Computed values

Compound & Symmetry & Case & Method & Remark & Result \\
\hline
Ta$_{6}$O & C2/m & (001) plane strained biaxially by -1% & MACE-MPA-0 (machine-learned potential) & - & energy difference ΔE with respect to the unstrained lattice 3.662 meV per atom; mean in-plane stress σ$_{∥}$ (positive = tensile) -3.604 GPa \\
Ga$_{7}$P$_{4}$Sb$_{3}$ & Cm & biaxially strained by +1.5% in the (001) plane, cell otherwise fixed & DFT (PBE) & - & energy difference ΔE with respect to the unstrained lattice 4.325 meV per atom; mean in-plane stress σ$_{∥}$ (positive = tensile) 1.946 GPa \\
K$_{3}$ZnH$_{5}$ & I4/mcm & biaxially strained by +1.5% in the (001) plane, cell otherwise fixed & DFT (PBEsol) & - & energy difference ΔE with respect to the unstrained lattice -0.082 meV per atom; mean in-plane stress σ$_{∥}$ (positive = tensile) 0.574 GPa \\
InF3 & Pm-3m & -2.4% biaxial strain in the (001) plane & MACE-MPA-0 (machine-learned potential) & - & energy difference ΔE with respect to the unstrained lattice 15.15 meV per atom; mean in-plane stress σ$_{∥}$ (positive = tensile) -5.792 GPa \\
Hf3ZrO8 & Amm2 & +1% uniaxial strain along [001] & BLYP & - & energy difference ΔE with respect to the unstrained lattice 0.762 meV per atom; uniaxial tensile stress (negative in compression) 2.057 GPa \\
beta-MnO$_{2}$ & P4$_{2}$/mnm & ε_[001] = +2%, uniaxial & DFT (PBEsol) & doubtful & energy difference ΔE with respect to the unstrained lattice 3.786 meV per atom \\
Y$_{2}$InGaO$_{6}$ & R3 & shear strain of +3% between the [1$\bar{1}$00] and [0001] directions & DFT (PBEsol) & - & energy difference ΔE with respect to the unstrained lattice 2.253 meV per atom; shear component of the stress tensor 1.829 GPa \\
Cd3SeTe2 & P3m1 & -2.4% uniaxial strain along [0001] & bond-order (force field) & - & energy difference ΔE with respect to the unstrained lattice 2.890 meV per atom; uniaxial tensile stress (negative in compression) -1.098 GPa \\
VW & Cmmm & (001) plane strained biaxially by +1% & DFT (PBE) & doubtful: it includes the strain energy of another functional's geometry & energy difference ΔE with respect to the unstrained lattice -2.991 meV per atom \\
Ti$_{2}$GaAl & Pmmm & (001) plane strained biaxially by -1% & PET-OMAD-S (machine-learned potential) & - & energy difference ΔE with respect to the unstrained lattice 1.862 meV per atom; mean in-plane stress σ$_{∥}$ (positive = tensile) -1.934 GPa \\
2H-SiC & P63mc & +2% biaxial strain in the (0001) plane & PET-OMAD-S (machine-learned potential) & - & energy difference ΔE with respect to the unstrained lattice 14.88 meV per atom; mean in-plane stress σ$_{∥}$ (positive = tensile) 11.02 GPa \\
CuPt-ordered Ga$_{2}$PAs & - & biaxially strained by +1.5% in the (11$\bar{2}$0) plane, cell otherwise fixed & DFT (PBE) & - & energy difference ΔE with respect to the unstrained lattice 5.173 meV per atom; mean in-plane stress σ$_{∥}$ (positive = tensile) 2.423 GPa \\
Cd$_{2}$Zn$_{2}$S$_{3}$Se & P3m1 & (0001) plane strained biaxially by +0.5% & Stillinger-Weber (force field) & - & energy difference ΔE with respect to the unstrained lattice 0.504 meV per atom; mean in-plane stress σ$_{∥}$ (positive = tensile) 0.697 GPa \\
Cd$_{3}$F$_{2}$Br$_{4}$ & I4/mmm & (001) plane strained biaxially by +0.8% & SevenNet-0 (machine-learned potential) & - & energy difference ΔE with respect to the unstrained lattice 0.675 meV per atom; mean in-plane stress σ$_{∥}$ (positive = tensile) 0.420 GPa \\
ZrNCl & - & sheet, +0.75% uniaxial strain in its plane, at right angles to a shortest lattice vector & SevenNet-0 (machine-learned potential) & - & energy difference ΔE with respect to the unstrained lattice 0.306 meV per atom; 2D uniaxial stress σ (positive in tension) 0.680 N/m \\
AlGaAs$_{2}$ & P$\bar{4}$m2 & (001) plane strained biaxially by +0.8% & DFT (PBEsol) & - & energy difference ΔE with respect to the unstrained lattice 0.943 meV per atom; mean in-plane stress σ$_{∥}$ (positive = tensile) 0.866 GPa \\